Calculated properties

Compound, Symmetry, Method, Elastic shear modulus [GPa], Modulus of elasticity [GPa]
In3AsSe6, P-1, r2SCAN+rVV10, 11, 28
GaBP₂, P4̄m2, DFT-r2SCAN, 91, 217
MgNi(BO3)2, R-3, r2SCAN+U, 102, 252
PdCuCl₄, Pbam, r2SCAN+rVV10, 9, 25
Al₃CoO₆, R3, r2SCAN+rVV10, 165, 410
Be₇MgO₈, P3m1, DFT-r2SCAN, 134, 329
AlGaSe₃, Cc, r2SCAN+rVV10, 24, 60
Cu3MoO6, Pa-3, DFT-r2SCAN, 55, 145
LiBe2AlS4, Pna21, DFT-r2SCAN, 41, 104
SiOF6, Cm, r2SCAN+rVV10, 6, 15
ThAsH, P6₃/mmc, DFT-r2SCAN, 73, 179
Ti₂InLiO₆, Pmc2₁, DFT-r2SCAN, 84, 217